PET-MAD-S 1.6+D3(BJ) (machine-learned potential) predicts that HfRuI6 in P-31m, no. 162 has a C44 of 10.47 GPa and a Hill-averaged Poisson ratio of 0.195.